Calculated properties

DFT-HSE06 gives Mg on Si's site next to N on O's site in alpha-quartz SiO2 in P3221 (charge +1, spin 1, about C1 symmetry, nucleus: O with 1 N at 1.25 Å and 1 Si at 1.83 Å, 1.25 Å from the atom with the most spin) a ¹⁷O Fermi contact term of -27.1 MHz, an anisotropic ¹⁷O hyperfine coupling constant b (A∥ = a + 2b) of 21.9 MHz, a ¹⁷O nuclear quadrupole coupling e²Qq/h of -10.9 MHz, an asymmetry parameter η of 0.30, a ∫(ρ↑ − ρ↓) dV over the atom's Voronoi cell of 0.473 electrons and a site-projected net spin of s character (PAW sphere) of 0.009 electrons.

r²SCAN on HSE06 geometries predicts that boron at an interstitial site in monoclinic hafnium oxide in P2$_{1}$/c, no. 14 (charge +2, spin 1/2, about C1 symmetry, nucleus: O with 1 B at 1.44 Å and 3 Hf at 2.20 to 2.31 Å, 1.44 Å from the atom with the most spin) (remark: this charge is never the stable one; in a test radical the isotropic part was over 25% off the all-electron value) has a ¹⁷O Fermi contact term of -21.6 MHz and an anisotropic ¹⁷O hyperfine coupling constant b (A∥ = a + 2b) of -6.04 MHz.